DFT results

formula, space group, system, method, result
cesium titanium ruthenium arsenide (CsTi2Ru4As2), No. 139, -, r2SCAN meta-GGA, elastic shear modulus 42 GPa; Young's modulus (Y) 102 GPa
BaLa2O4, R3m, -, HSE06 hybrid DFT, mean atomic volume 20.4 Å³ per atom
yttrium manganese iron oxide (YMnFeO4), No. 91, -, r2SCAN meta-GGA, net magnetization 0.00 μB per atom
GaNi6Ge2Sb (010), No. 26, slab: large, r2SCAN meta-GGA, energy of hydrogen adsorption with the regularized-restored SCAN (r²SCAN) functional -0.62 eV; energy of chlorine adsorption with the regularized-restored SCAN (r²SCAN) functional -0.97 eV; r²SCAN adsorption energy difference ΔE_H* − ΔE_Cl* 0.35 eV